Calculated properties

formula  symmetry  case  method  remark  result
4H-SiC  P63mc  interstitial N, in its lowest form at each charge  DD-r2SCAN  not checked against measurements  acceptor level (0/1−) above Ev 2.26 eV; d(ET − EV)/dp, 0/-1 level -4 meV/GPa; pressure coefficient of the energy separation from the (0/-1) level up to the CBM 7 meV/GPa
polar orthorhombic HfO2  Pca21, No. 29  Hf-site Ti  DD-RSH-CAM  less sure for a partly filled d or f shell; this method missed its lab check  acceptor level (0/1−) above Ev 4.15 eV; acceptor level (0/1−) below Ec 2.96 eV; double acceptor level (1−/2−) above Ev 5.85 eV; double acceptor level (1−/2−) below Ec 1.25 eV